DFT (r2SCAN) predicts that tetragonal strontium zirconium oxide (#140) has an electron DOS effective mass of 1.6 m0, an effective conduction band density of states (300 K) of 5.1e+19 cm^-3, an energy difference between the first and second conduction bands of 0.00 eV, a hole effective mass of 2.6 m0, a DOS effective mass m*_DOS (holes) of 8.0 m0 and a VB effective density of states at room temperature of 5.7e+20 cm^-3.
DFT (r2SCAN) predicts that Ca6N3I2Br (#164) has an electron DOS effective mass of 1.5 m0, an effective conduction band density of states (300 K) of 4.4e+19 cm^-3, an energy difference between the first and second conduction bands of 0.06 eV, a hole effective mass of 4.9 m0, a DOS effective mass m*_DOS (holes) of 5.9 m0 and a VB effective density of states at room temperature of 3.6e+20 cm^-3.
r²SCAN+rVV10 gives Cs2Ni3S4 (P63/mmc) an electron DOS effective mass of 5.6 m0, an effective conduction band density of states (300 K) of 3.3e+20 cm^-3, an energy difference between the first and second conduction bands of 0.00 eV, a hole effective mass of 2.6 m0, a DOS effective mass m*_DOS (holes) of 6.8 m0 and a VB effective density of states at room temperature of 4.4e+20 cm^-3.
r²SCAN+rVV10 gives Bi2SeS2 (#166) an electron DOS effective mass of 0.54 m0, an effective conduction band density of states (300 K) of 9.9e+18 cm^-3, an energy difference between the first and second conduction bands of 1.00 eV, a hole effective mass of 0.89 m0, a DOS effective mass m*_DOS (holes) of 1.1 m0 and a VB effective density of states at room temperature of 3.1e+19 cm^-3.
r²SCAN+rVV10 gives the terbium dysprosium silver telluride TbDyAg2Te4 (#35) an electron DOS effective mass of 0.71 m0, an effective conduction band density of states (300 K) of 1.5e+19 cm^-3, an energy difference between the first and second conduction bands of 0.05 eV, a hole effective mass of 0.44 m0, a DOS effective mass m*_DOS (holes) of 0.43 m0 and a VB effective density of states at room temperature of 7.1e+18 cm^-3.
r²SCAN+rVV10 predicts that the cesium samarium terbium telluride Cs3SmTb2Te6 (#12) has an electron DOS effective mass of 1.2 m0, an effective conduction band density of states (300 K) of 3.3e+19 cm^-3, an energy difference between the first and second conduction bands of 0.28 eV, a hole effective mass of 0.53 m0, a DOS effective mass m*_DOS (holes) of 1.1 m0 and a VB effective density of states at room temperature of 2.8e+19 cm^-3.
r²SCAN+rVV10 predicts that the rubidium potassium uranium sulfide Rb2KUS4 (#10) has an electron DOS effective mass of 17 m0, an effective conduction band density of states (300 K) of 1.8e+21 cm^-3, an energy separation to the next conduction band of the same spin of 0.00 eV, a DOS effective mass m*_DOS (holes) of 27 m0, a VB effective density of states at room temperature of 3.5e+21 cm^-3 and a spacing between the uppermost valence band and the next one of like spin of 0.15 eV.
DFT (r2SCAN) predicts that the sodium molybdenum oxide Na4MoO5 (#79) has an electron DOS effective mass of 24 m0, an effective conduction band density of states (300 K) of 2.9e+21 cm^-3, an energy difference between the first and second conduction bands of 0.24 eV, a hole effective mass of 18 m0, a DOS effective mass m*_DOS (holes) of 19 m0 and a VB effective density of states at room temperature of 2.1e+21 cm^-3.
DFT (r2SCAN) predicts that the potassium cadmium zinc fluoride K3Cd2ZnF9 (#164) has an electron DOS effective mass of 0.47 m0, an effective conduction band density of states (300 K) of 8.2e+18 cm^-3, an energy difference between the first and second conduction bands of 2.82 eV, a hole effective mass of 1.2 m0, a DOS effective mass m*_DOS (holes) of 7.6 m0 and a VB effective density of states at room temperature of 5.2e+20 cm^-3.
r²SCAN+rVV10 predicts that C8H17B10NO (#4) has an electron DOS effective mass of 7.4 m0, an effective conduction band density of states (300 K) of 5e+20 cm^-3, an energy difference between the first and second conduction bands of 0.14 eV, a hole effective mass of 41 m0, a DOS effective mass m*_DOS (holes) of 14 m0 and a VB effective density of states at room temperature of 1.3e+21 cm^-3.
DFT (r2SCAN) predicts that BaSi7P10 (P1) has an electron DOS effective mass of 0.53 m0, an effective conduction band density of states (300 K) of 9.6e+18 cm^-3, an energy difference between the first and second conduction bands of 0.30 eV, a hole effective mass of 1.3 m0, a DOS effective mass m*_DOS (holes) of 2.5 m0 and a VB effective density of states at room temperature of 1e+20 cm^-3.
DFT (r2SCAN) predicts that IrPTe (#31) has an electron DOS effective mass of 1.0 m0, an effective conduction band density of states (300 K) of 2.5e+19 cm^-3, an energy difference between the first and second conduction bands of 0.00 eV, a hole effective mass of 0.30 m0, a DOS effective mass m*_DOS (holes) of 0.51 m0 and a VB effective density of states at room temperature of 9.1e+18 cm^-3.
r²SCAN+rVV10 gives the barium calcium magnesium phosphide BaCaMgP2 (#36) an electron DOS effective mass of 0.49 m0, an effective conduction band density of states (300 K) of 8.6e+18 cm^-3, an energy difference between the first and second conduction bands of 1.29 eV, a hole effective mass of 0.55 m0, a DOS effective mass m*_DOS (holes) of 0.70 m0 and a VB effective density of states at room temperature of 1.5e+19 cm^-3.
DFT (r2SCAN) predicts that the barium neptunium titanium oxide BaNpTiO6 (#163) has an electron DOS effective mass of 14 m0, an effective conduction band density of states (300 K) of 1.3e+21 cm^-3, an energy separation to the next conduction band of the same spin of 0.00 eV, a ΔE from CBM to opposite-spin CBM of 0.15 eV, a DOS effective mass m*_DOS (holes) of 13 m0 and a VB effective density of states at room temperature of 1.2e+21 cm^-3.
DFT (r2SCAN) predicts that Ba3GeO4 (#31) has an electron DOS effective mass of 2.2 m0, an effective conduction band density of states (300 K) of 8e+19 cm^-3, an energy difference between the first and second conduction bands of 0.00 eV, a hole effective mass of 1.0 m0, a DOS effective mass m*_DOS (holes) of 1.8 m0 and a VB effective density of states at room temperature of 5.9e+19 cm^-3.
r²SCAN+rVV10 gives scandium sesquitelluride (#163) an electron DOS effective mass of 2.9 m0, an effective conduction band density of states (300 K) of 1.3e+20 cm^-3, an energy difference between the first and second conduction bands of 0.00 eV, a hole effective mass of 0.28 m0, a DOS effective mass m*_DOS (holes) of 0.49 m0 and a VB effective density of states at room temperature of 8.5e+18 cm^-3.
DFT (r2SCAN) gives LiBaBO3 (P21/c) an electron DOS effective mass of 0.92 m0, an effective conduction band density of states (300 K) of 2.2e+19 cm^-3, an energy difference between the first and second conduction bands of 0.55 eV, a hole effective mass of 3.2 m0, a DOS effective mass m*_DOS (holes) of 5.4 m0 and a VB effective density of states at room temperature of 3.1e+20 cm^-3.
DFT (r2SCAN) predicts that the potassium sodium rhenium oxide KNaRe2O8 (#12) has an electron DOS effective mass of 9.9 m0, an effective conduction band density of states (300 K) of 7.8e+20 cm^-3, an energy difference between the first and second conduction bands of 0.01 eV, a hole effective mass of 6.4 m0, a DOS effective mass m*_DOS (holes) of 18 m0 and a VB effective density of states at room temperature of 2e+21 cm^-3.
r²SCAN+rVV10 gives WOTe7Cl5 (Pcca) an electron DOS effective mass of 3.3 m0, an effective conduction band density of states (300 K) of 1.5e+20 cm^-3, an energy separation to the next conduction band of the same spin of 0.08 eV, a hole effective mass of 12 m0, a DOS effective mass m*_DOS (holes) of 6.5 m0 and a VB effective density of states at room temperature of 4.1e+20 cm^-3.
r²SCAN+rVV10 gives C16H4N4Cl4 (#2) an electron DOS effective mass of 5.0 m0, an effective conduction band density of states (300 K) of 2.8e+20 cm^-3, an energy difference between the first and second conduction bands of 1.03 eV, a hole effective mass of 1.5 m0, a DOS effective mass m*_DOS (holes) of 5.0 m0 and a VB effective density of states at room temperature of 2.8e+20 cm^-3.
r²SCAN+rVV10 predicts that C15H14O4S (P-1) has an electron DOS effective mass of 10 m0, an effective conduction band density of states (300 K) of 7.9e+20 cm^-3, an energy difference between the first and second conduction bands of 0.38 eV, a hole effective mass of 3.8 m0, a DOS effective mass m*_DOS (holes) of 7.0 m0 and a VB effective density of states at room temperature of 4.6e+20 cm^-3.
r²SCAN+U predicts that the silver manganese oxide Ag3MnO4 (#15) has an electron DOS effective mass of 1.8 m0, an effective conduction band density of states (300 K) of 6.1e+19 cm^-3, an energy separation to the next conduction band of the same spin of 0.00 eV, a ΔE from CBM to opposite-spin CBM of 0.48 eV, a hole effective mass of 1.5 m0 and a DOS effective mass m*_DOS (holes) of 2.2 m0.
DFT (r2SCAN) predicts that the lithium erbium yttrium selenide Li3Er2YSe6 (#12) has an electron DOS effective mass of 1.2 m0, an effective conduction band density of states (300 K) of 3.2e+19 cm^-3, an energy difference between the first and second conduction bands of 0.56 eV, a hole effective mass of 0.77 m0, a DOS effective mass m*_DOS (holes) of 2.2 m0 and a VB effective density of states at room temperature of 8.1e+19 cm^-3.
r²SCAN+rVV10 gives the cesium lithium praseodymium sulfide CsLiPr2S4 (#63) an electron DOS effective mass of 0.73 m0, an effective conduction band density of states (300 K) of 1.6e+19 cm^-3, an energy difference between the first and second conduction bands of 0.01 eV, a hole effective mass of 1.7 m0, a DOS effective mass m*_DOS (holes) of 3.4 m0 and a VB effective density of states at room temperature of 1.6e+20 cm^-3.
r²SCAN+rVV10 gives the cesium scandium telluride CsScTe2 (#166) an electron DOS effective mass of 1.5 m0, an effective conduction band density of states (300 K) of 4.8e+19 cm^-3, an energy difference between the first and second conduction bands of 1.11 eV, a hole effective mass of 0.45 m0, a DOS effective mass m*_DOS (holes) of 0.99 m0 and a VB effective density of states at room temperature of 2.5e+19 cm^-3.
r²SCAN+rVV10 predicts that C12H12FeO6 (#14) has an electron DOS effective mass of 3.9 m0, an effective conduction band density of states (300 K) of 1.9e+20 cm^-3, an energy separation to the next conduction band of the same spin of 0.00 eV, a ΔE from CBM to opposite-spin CBM of 0.12 eV, a hole effective mass of 1.3 m0 and a DOS effective mass m*_DOS (holes) of 5.0 m0.
r²SCAN+rVV10 gives CuSnH2F8 (#2) an electron DOS effective mass of 7.8 m0, an effective conduction band density of states (300 K) of 5.5e+20 cm^-3, an energy separation to the next conduction band of the same spin of 2.31 eV, a ΔE from CBM to opposite-spin CBM of 2.35 eV, a hole effective mass of 41 m0 and a DOS effective mass m*_DOS (holes) of 19 m0.
DFT (r2SCAN) predicts that the cesium potassium neptunium fluoride Cs2KNpF6 (#166) has an electron DOS effective mass of 0.32 m0, an effective conduction band density of states (300 K) of 4.6e+18 cm^-3, an energy separation to the next conduction band of the same spin of 0.57 eV, a ΔE from CBM to opposite-spin CBM of 0.12 eV, a DOS effective mass m*_DOS (holes) of 34 m0 and a VB effective density of states at room temperature of 5.1e+21 cm^-3.
r²SCAN+rVV10 gives Ca4AsSe2Cl (#139) an electron DOS effective mass of 0.82 m0, an effective conduction band density of states (300 K) of 1.8e+19 cm^-3, an energy difference between the first and second conduction bands of 0.00 eV, a hole effective mass of 0.77 m0, a DOS effective mass m*_DOS (holes) of 1.6 m0 and a VB effective density of states at room temperature of 5.1e+19 cm^-3.
r²SCAN+rVV10 gives C3H6N8Na2O4 (#2) an electron DOS effective mass of 8.6 m0, an effective conduction band density of states (300 K) of 6.3e+20 cm^-3, an energy difference between the first and second conduction bands of 0.13 eV, a hole effective mass of 16 m0, a DOS effective mass m*_DOS (holes) of 17 m0 and a VB effective density of states at room temperature of 1.7e+21 cm^-3.
DFT (r2SCAN) gives Pr2TmCuS5 (Cmc21) an electron DOS effective mass of 2.5 m0, an effective conduction band density of states (300 K) of 9.7e+19 cm^-3, an energy difference between the first and second conduction bands of 0.21 eV, a hole effective mass of 0.81 m0, a DOS effective mass m*_DOS (holes) of 1.2 m0 and a VB effective density of states at room temperature of 3.2e+19 cm^-3.
r²SCAN+U predicts that Ce3O4Br (#63) has an electron DOS effective mass of 0.77 m0, an effective conduction band density of states (300 K) of 1.7e+19 cm^-3, an energy separation to the next conduction band of the same spin of 0.06 eV, a ΔE from CBM to opposite-spin CBM of 0.28 eV, a hole effective mass of 19 m0 and a DOS effective mass m*_DOS (holes) of 11 m0.